beta′-NbRu, r2SCAN-relaxed structure by r²SCAN (remark: the lattice has imaginary phonons at 295 K in one or more functionals) -> ρ₀λ product along a (constant mean free path approximation) 5.85 ×10⁻¹⁶ Ω m², resistivity–mean free path product for transport along c, constant-λ approximation 4.67 ×10⁻¹⁶ Ω m², ρλ product (constant mean free path, from the direction-averaged conductivity) 5.40 ×10⁻¹⁶ Ω m²
orthorhombic LaNi₂AsN [Cmcm, no. 63], geometry optimized at the r²SCAN level, axis convention a < c < b by LAK -> ρ₀λ product along a (constant mean free path approximation) 12.9 ×10⁻¹⁶ Ω m², b-axis ρ₀λ figure of merit in the constant-mean-free-path approximation 19.7 ×10⁻¹⁶ Ω m², resistivity–mean free path product for transport along c, constant-λ approximation 13.4 ×10⁻¹⁶ Ω m², ρλ product (constant mean free path, from the direction-averaged conductivity) 14.8 ×10⁻¹⁶ Ω m²
TiSb2 [I4/mcm], r2SCAN structure by HSE06 -> ρ₀λ product along a (constant mean free path approximation) 79.8 ×10⁻¹⁶ Ω m², resistivity–mean free path product for transport along c, constant-λ approximation 57.2 ×10⁻¹⁶ Ω m², ρλ product (constant mean free path, from the direction-averaged conductivity) 70.5 ×10⁻¹⁶ Ω m²
rhombohedral dibarium nitride [R3̄m, no. 166], r2SCAN-relaxed structure by PBEsol (remark: without dispersion, so weakly bound layers or chains may lie too far apart) -> ρ₀λ product along a (constant mean free path approximation) 24.5 ×10⁻¹⁶ Ω m², resistivity–mean free path product for transport along c, constant-λ approximation 119 ×10⁻¹⁶ Ω m², ρλ product (constant mean free path, from the direction-averaged conductivity) 33.4 ×10⁻¹⁶ Ω m²
orthorhombic TaNiGe [Pnma, no. 62], at the r2SCAN equilibrium geometry, lattice constants ordered b < a < c by r2SCAN with spin–orbit coupling -> ρ₀λ product along a (constant mean free path approximation) 14.2 ×10⁻¹⁶ Ω m², b-axis ρ₀λ figure of merit in the constant-mean-free-path approximation 24.0 ×10⁻¹⁶ Ω m², resistivity–mean free path product for transport along c, constant-λ approximation 24.7 ×10⁻¹⁶ Ω m², ρλ product (constant mean free path, from the direction-averaged conductivity) 19.7 ×10⁻¹⁶ Ω m²
MgIn [P4/mmm] by TASK (remark: not checked against measurements) -> ρ₀λ product along a (constant mean free path approximation) 8.86 ×10⁻¹⁶ Ω m², resistivity–mean free path product for transport along c, constant-λ approximation 10.2 ×10⁻¹⁶ Ω m², directionally averaged resistivity–mean free path product, constant-λ approximation 9.26 ×10⁻¹⁶ Ω m²
hexagonal Ba₃CrN₃ [P6₃/m, no. 176], r2SCAN-relaxed structure by HSE06 (remark: the structure isn't fully relaxed) -> ρ₀λ product along a (constant mean free path approximation) 2130 ×10⁻¹⁶ Ω m², resistivity–mean free path product for transport along c, constant-λ approximation 39.6 ×10⁻¹⁶ Ω m², ρλ product (constant mean free path, from the direction-averaged conductivity) 115 ×10⁻¹⁶ Ω m²
L21 Ni₂TaGa, r2SCAN-relaxed structure by HSE06 (remark: the lattice has imaginary phonons at 295 K in one or more functionals) -> ρλ at constant λ 13.5 ×10⁻¹⁶ Ω m²
Ni3Sn [P63/mmc], r2SCAN structure by LAK -> ρ₀λ product along a (constant mean free path approximation) 19.4 ×10⁻¹⁶ Ω m², resistivity–mean free path product for transport along c, constant-λ approximation 7.62 ×10⁻¹⁶ Ω m², ρλ product (constant mean free path, from the direction-averaged conductivity) 12.8 ×10⁻¹⁶ Ω m²
FeSi-type PdAl by HSE06 (remark: not checked against measurements) -> ρλ at constant λ 18.2 ×10⁻¹⁶ Ω m²
orthorhombic Ba₂Pd₅Ge₄ [Cmce, no. 64], structure optimized with r2SCAN, axes chosen so that b > a > c by r²SCAN -> ρ₀λ product along a (constant mean free path approximation) 29.3 ×10⁻¹⁶ Ω m², b-axis ρ₀λ figure of merit in the constant-mean-free-path approximation 45.7 ×10⁻¹⁶ Ω m², resistivity–mean free path product for transport along c, constant-λ approximation 21.2 ×10⁻¹⁶ Ω m², ρλ product (constant mean free path, from the direction-averaged conductivity) 29.1 ×10⁻¹⁶ Ω m²
tetragonal ZrCd [P4/nmm, no. 129], r2SCAN-relaxed structure by r²SCAN -> ρ₀λ product along a (constant mean free path approximation) 11.1 ×10⁻¹⁶ Ω m², resistivity–mean free path product for transport along c, constant-λ approximation 21.9 ×10⁻¹⁶ Ω m², ρλ product (constant mean free path, from the direction-averaged conductivity) 13.3 ×10⁻¹⁶ Ω m²
Cu2Al3 [P-3m1], r2SCAN structure by PBEsol -> ρ₀λ product along a (constant mean free path approximation) 12.6 ×10⁻¹⁶ Ω m², resistivity–mean free path product for transport along c, constant-λ approximation 14.4 ×10⁻¹⁶ Ω m², ρλ product (constant mean free path, from the direction-averaged conductivity) 13.2 ×10⁻¹⁶ Ω m²
orthorhombic LuAlSi [Cmcm, no. 63], geometry optimized at the r²SCAN level, axis convention a < c < b by r²SCAN -> ρ₀λ product along a (constant mean free path approximation) 12.5 ×10⁻¹⁶ Ω m², b-axis ρ₀λ figure of merit in the constant-mean-free-path approximation 30.3 ×10⁻¹⁶ Ω m², resistivity–mean free path product for transport along c, constant-λ approximation 20.5 ×10⁻¹⁶ Ω m², ρλ product (constant mean free path, from the direction-averaged conductivity) 18.6 ×10⁻¹⁶ Ω m²
tetragonal BaRh₂Ge₂ [I4/mmm, no. 139], r2SCAN-relaxed structure by PBEsol -> ρ₀λ product along a (constant mean free path approximation) 35.6 ×10⁻¹⁶ Ω m², resistivity–mean free path product for transport along c, constant-λ approximation 23.5 ×10⁻¹⁶ Ω m², ρλ product (constant mean free path, from the direction-averaged conductivity) 30.4 ×10⁻¹⁶ Ω m²
tetragonal HfNi₄As₂ [P4₂/mnm, no. 136], r2SCAN-relaxed structure by r2SCAN with spin–orbit coupling -> ρ₀λ product along a (constant mean free path approximation) 15.0 ×10⁻¹⁶ Ω m², resistivity–mean free path product for transport along c, constant-λ approximation 9.36 ×10⁻¹⁶ Ω m², ρλ product (constant mean free path, from the direction-averaged conductivity) 12.5 ×10⁻¹⁶ Ω m²
orthorhombic Cu₂SnTe₃ [Imm2, no. 44], geometry optimized at the r²SCAN level, axis convention a < c < b by LAK (remark: without dispersion, so weakly bound layers or chains may lie too far apart; its Fermi surface is small, so slight doping could change this greatly; it has a gap, or nearly one, in some functional, so may be no metal) -> ρ₀λ product along a (constant mean free path approximation) 320 ×10⁻¹⁶ Ω m², b-axis ρ₀λ figure of merit in the constant-mean-free-path approximation 759 ×10⁻¹⁶ Ω m², resistivity–mean free path product for transport along c, constant-λ approximation 452 ×10⁻¹⁶ Ω m², ρλ product (constant mean free path, from the direction-averaged conductivity) 451 ×10⁻¹⁶ Ω m²
D022 NbPd₃ [I4/mmm, no. 139] by HSE06 (remark: not checked against measurements) -> ρ₀λ product along a (constant mean free path approximation) 12.6 ×10⁻¹⁶ Ω m², resistivity–mean free path product for transport along c, constant-λ approximation 22.1 ×10⁻¹⁶ Ω m², directionally averaged resistivity–mean free path product, constant-λ approximation 14.7 ×10⁻¹⁶ Ω m²
tetragonal ditantalum silicide [I4/mcm, no. 140] by LAK (remark: not checked against measurements) -> ρ₀λ product along a (constant mean free path approximation) 17.8 ×10⁻¹⁶ Ω m², resistivity–mean free path product for transport along c, constant-λ approximation 13.6 ×10⁻¹⁶ Ω m², directionally averaged resistivity–mean free path product, constant-λ approximation 16.1 ×10⁻¹⁶ Ω m²
LaPd2Ga3 [P6/mmm], r2SCAN structure by PBEsol -> ρ₀λ product along a (constant mean free path approximation) 10.8 ×10⁻¹⁶ Ω m², resistivity–mean free path product for transport along c, constant-λ approximation 16.2 ×10⁻¹⁶ Ω m², ρλ product (constant mean free path, from the direction-averaged conductivity) 12.2 ×10⁻¹⁶ Ω m²
hexagonal Y₅Ge₃C [P6₃/mcm, no. 193], r2SCAN-relaxed structure by r2SCAN with spin–orbit coupling -> ρ₀λ product along a (constant mean free path approximation) 72.8 ×10⁻¹⁶ Ω m², resistivity–mean free path product for transport along c, constant-λ approximation 14.8 ×10⁻¹⁶ Ω m², ρλ product (constant mean free path, from the direction-averaged conductivity) 31.6 ×10⁻¹⁶ Ω m²
Mo [Im-3m], r2SCAN structure by r²SCAN -> ρλ at constant λ 6.23 ×10⁻¹⁶ Ω m²
monoclinic Ni₃Sn₄ [C2/m, no. 12], r2SCAN-optimized geometry with lattice parameters b < c < a by r2SCAN with spin–orbit coupling -> ρλ product (constant mean free path, from the direction-averaged conductivity) 14.3 ×10⁻¹⁶ Ω m²
tetragonal La₂Rh₂In [P4/mbm, no. 127], r2SCAN-relaxed structure by HSE06 -> ρ₀λ product along a (constant mean free path approximation) 30.8 ×10⁻¹⁶ Ω m², resistivity–mean free path product for transport along c, constant-λ approximation 15.0 ×10⁻¹⁶ Ω m², ρλ product (constant mean free path, from the direction-averaged conductivity) 22.9 ×10⁻¹⁶ Ω m²
stannite Cu₂ZnGeTe₄, r2SCAN-relaxed structure by r²SCAN (remark: without dispersion, so weakly bound layers or chains may lie too far apart; its Fermi surface is small, so slight doping could change this greatly; it has a gap, or nearly one, in some functional, so may be no metal) -> ρ₀λ product along a (constant mean free path approximation) 551 ×10⁻¹⁶ Ω m², resistivity–mean free path product for transport along c, constant-λ approximation 574 ×10⁻¹⁶ Ω m², ρλ product (constant mean free path, from the direction-averaged conductivity) 559 ×10⁻¹⁶ Ω m²
orthorhombic ScOsB₂ [Pnma, no. 62], at the r2SCAN equilibrium geometry, lattice constants ordered b < a < c by HSE06 -> ρ₀λ product along a (constant mean free path approximation) 35.2 ×10⁻¹⁶ Ω m², b-axis ρ₀λ figure of merit in the constant-mean-free-path approximation 38.2 ×10⁻¹⁶ Ω m², resistivity–mean free path product for transport along c, constant-λ approximation 39.8 ×10⁻¹⁶ Ω m², ρλ product (constant mean free path, from the direction-averaged conductivity) 37.6 ×10⁻¹⁶ Ω m²
orthorhombic Na₂In [C222₁, no. 20], geometry optimized at the r²SCAN level, axis convention a < c < b by LAK (remark: its Fermi surface is small, so slight doping could change this greatly) -> ρ₀λ product along a (constant mean free path approximation) 219 ×10⁻¹⁶ Ω m², b-axis ρ₀λ figure of merit in the constant-mean-free-path approximation 250 ×10⁻¹⁶ Ω m², resistivity–mean free path product for transport along c, constant-λ approximation 201 ×10⁻¹⁶ Ω m², ρλ product (constant mean free path, from the direction-averaged conductivity) 221 ×10⁻¹⁶ Ω m²
cubic VRh₃ [Pm3̄m, no. 221], r2SCAN-relaxed structure by r²SCAN -> ρλ at constant λ 9.27 ×10⁻¹⁶ Ω m²
FeSi-type RhSn, r2SCAN-relaxed structure by r2SCAN with spin–orbit coupling -> ρλ at constant λ 48.7 ×10⁻¹⁶ Ω m²
orthorhombic Sr₂Pt₂Cd [Immm, no. 71], structure optimized with r2SCAN, axes chosen so that c > b > a by LAK -> ρ₀λ product along a (constant mean free path approximation) 13.4 ×10⁻¹⁶ Ω m², b-axis ρ₀λ figure of merit in the constant-mean-free-path approximation 14.5 ×10⁻¹⁶ Ω m², resistivity–mean free path product for transport along c, constant-λ approximation 24.6 ×10⁻¹⁶ Ω m², ρλ product (constant mean free path, from the direction-averaged conductivity) 16.3 ×10⁻¹⁶ Ω m²
cubic SrIrP [P2₁3, no. 198], r2SCAN-relaxed structure by r²SCAN -> ρλ at constant λ 38.0 ×10⁻¹⁶ Ω m²
YNiGe2 [Cmcm], r2SCAN structure, axes a < c < b by r²SCAN -> ρ₀λ product along a (constant mean free path approximation) 12.8 ×10⁻¹⁶ Ω m², b-axis ρ₀λ figure of merit in the constant-mean-free-path approximation 22.6 ×10⁻¹⁶ Ω m², resistivity–mean free path product for transport along c, constant-λ approximation 12.5 ×10⁻¹⁶ Ω m², ρλ product (constant mean free path, from the direction-averaged conductivity) 14.8 ×10⁻¹⁶ Ω m²